formula  space group  system  experimental value  theory  remark  result
AgCu2SbS4  No. 121  temperature: 300  -  Boltzmann equation in the hybrid HSE06  -  mean lattice thermal conductivity at 300 K by the Boltzmann equation in HSE06 1.78 W/(m K); lattice thermal conductivity in its worst direction at 300 K by the Boltzmann equation in HSE06 1.71 W/(m K); ratio of the best direction's lattice thermal conductivity to the worst's at 300 K by the Boltzmann equation in HSE06 1.06; mean width of the phonons, as a share of their frequency, at 300 K by the Boltzmann equation in HSE06 4.07 %; share of the lattice thermal conductivity that is tunnelling between modes at 300 K by the Boltzmann equation in HSE06 6.78 %
forsterite (magnesium orthosilicate)  No. 62  temperature: 300  thermal conductivity = 5.06 W/(m K) (forsterite)  Boltzmann equation in the hybrid HSE06  -  mean lattice thermal conductivity at 300 K by the Boltzmann equation in HSE06 9.47 W/(m K); lattice thermal conductivity in its worst direction at 300 K by the Boltzmann equation in HSE06 5.60 W/(m K); ratio of the best direction's lattice thermal conductivity to the worst's at 300 K by the Boltzmann equation in HSE06 2.17; mean width of the phonons, as a share of their frequency, at 300 K by the Boltzmann equation in HSE06 1.36 %; share of the lattice thermal conductivity that is tunnelling between modes at 300 K by the Boltzmann equation in HSE06 5.66 %
Hg2CdSe3  No. 9  temperature: 300  -  Boltzmann equation in the hybrid HSE06  -  mean lattice thermal conductivity at 300 K by the Boltzmann equation in HSE06 0.85 W/(m K); lattice thermal conductivity in its worst direction at 300 K by the Boltzmann equation in HSE06 0.79 W/(m K); ratio of the best direction's lattice thermal conductivity to the worst's at 300 K by the Boltzmann equation in HSE06 1.15; mean width of the phonons, as a share of their frequency, at 300 K by the Boltzmann equation in HSE06 4.50 %
Mg2OTe  No. 59  temperature: 300  -  Boltzmann equation in the hybrid HSE06  -  mean lattice thermal conductivity at 300 K by the Boltzmann equation in HSE06 4.34 W/(m K); lattice thermal conductivity in its worst direction at 300 K by the Boltzmann equation in HSE06 2.95 W/(m K); ratio of the best direction's lattice thermal conductivity to the worst's at 300 K by the Boltzmann equation in HSE06 1.87; mean width of the phonons, as a share of their frequency, at 300 K by the Boltzmann equation in HSE06 3.48 %; share of the lattice thermal conductivity that is tunnelling between modes at 300 K by the Boltzmann equation in HSE06 6.96 %
NdVO4  I41/amd  temperature: 300  -  Boltzmann equation in the hybrid HSE06  -  mean lattice thermal conductivity at 300 K by the Boltzmann equation in HSE06 8.58 W/(m K); lattice thermal conductivity in its worst direction at 300 K by the Boltzmann equation in HSE06 7.80 W/(m K); ratio of the best direction's lattice thermal conductivity to the worst's at 300 K by the Boltzmann equation in HSE06 1.30; mean width of the phonons, as a share of their frequency, at 300 K by the Boltzmann equation in HSE06 1.80 %; share of the lattice thermal conductivity that is tunnelling between modes at 300 K by the Boltzmann equation in HSE06 4.00 %
LiCu2AsS4  No. 121  temperature: 300  -  Boltzmann equation in the hybrid HSE06  -  mean lattice thermal conductivity at 300 K by the Boltzmann equation in HSE06 4.53 W/(m K); lattice thermal conductivity in its worst direction at 300 K by the Boltzmann equation in HSE06 4.19 W/(m K); ratio of the best direction's lattice thermal conductivity to the worst's at 300 K by the Boltzmann equation in HSE06 1.25; mean width of the phonons, as a share of their frequency, at 300 K by the Boltzmann equation in HSE06 3.97 %; share of the lattice thermal conductivity that is tunnelling between modes at 300 K by the Boltzmann equation in HSE06 3.37 %
Ge3As2P  No. 12  temperature: 300  -  Boltzmann equation in the hybrid HSE06+D3  relaxed again to an a axis 9% shorter than its try's  mean lattice thermal conductivity at 300 K by the Boltzmann equation in HSE06 15.29 W/(m K); lattice thermal conductivity in its worst direction at 300 K by the Boltzmann equation in HSE06 3.92 W/(m K); ratio of the best direction's lattice thermal conductivity to the worst's at 300 K by the Boltzmann equation in HSE06 7.25; mean width of the phonons, as a share of their frequency, at 300 K by the Boltzmann equation in HSE06 0.40 %; share of the lattice thermal conductivity that is tunnelling between modes at 300 K by the Boltzmann equation in HSE06 0.00 %
TlAgO2  No. 166  temperature: 300  -  Boltzmann equation in the hybrid HSE06  -  mean lattice thermal conductivity at 300 K by the Boltzmann equation in HSE06 8.22 W/(m K); lattice thermal conductivity in its worst direction at 300 K by the Boltzmann equation in HSE06 6.52 W/(m K); ratio of the best direction's lattice thermal conductivity to the worst's at 300 K by the Boltzmann equation in HSE06 1.78; mean width of the phonons, as a share of their frequency, at 300 K by the Boltzmann equation in HSE06 2.83 %; share of the lattice thermal conductivity that is tunnelling between modes at 300 K by the Boltzmann equation in HSE06 1.80 %
Ca2RuH6  No. 225  temperature: 300  -  Boltzmann equation in the hybrid HSE06  -  mean lattice thermal conductivity at 300 K by the Boltzmann equation in HSE06 17.03 W/(m K); lattice thermal conductivity in its worst direction at 300 K by the Boltzmann equation in HSE06 17.03 W/(m K); ratio of the best direction's lattice thermal conductivity to the worst's at 300 K by the Boltzmann equation in HSE06 1.00; mean width of the phonons, as a share of their frequency, at 300 K by the Boltzmann equation in HSE06 1.49 %; share of the lattice thermal conductivity that is tunnelling between modes at 300 K by the Boltzmann equation in HSE06 1.08 %
manganese thiogallate  No. 82  temperature: 300  -  Boltzmann equation in the hybrid HSE06  without scattering by spins  mean lattice thermal conductivity at 300 K by the Boltzmann equation in HSE06 11.80 W/(m K); lattice thermal conductivity in its worst direction at 300 K by the Boltzmann equation in HSE06 10.31 W/(m K); ratio of the best direction's lattice thermal conductivity to the worst's at 300 K by the Boltzmann equation in HSE06 1.43
GeSi2O6  No. 5  temperature: 300  -  Boltzmann equation in the hybrid HSE06  -  mean lattice thermal conductivity at 300 K by the Boltzmann equation in HSE06 4.98 W/(m K); lattice thermal conductivity in its worst direction at 300 K by the Boltzmann equation in HSE06 3.66 W/(m K); ratio of the best direction's lattice thermal conductivity to the worst's at 300 K by the Boltzmann equation in HSE06 1.86; mean width of the phonons, as a share of their frequency, at 300 K by the Boltzmann equation in HSE06 2.14 %; share of the lattice thermal conductivity that is tunnelling between modes at 300 K by the Boltzmann equation in HSE06 5.83 %
MgGa2SnN4  Pmn21  temperature: 300, grain: 20  -  Boltzmann equation in the hybrid HSE06  -  mean lattice thermal conductivity at 300 K by the Boltzmann equation in HSE06 62.21 W/(m K); lattice thermal conductivity in its worst direction at 300 K by the Boltzmann equation in HSE06 59.73 W/(m K); ratio of the best direction's lattice thermal conductivity to the worst's at 300 K by the Boltzmann equation in HSE06 1.12; mean width of the phonons, as a share of their frequency, at 300 K by the Boltzmann equation in HSE06 0.42 %; share of the lattice thermal conductivity that is tunnelling between modes at 300 K by the Boltzmann equation in HSE06 0.21 %; mean lattice thermal conductivity in HSE06 at 300 K in grains of 20 nm 6.64 W/(m K)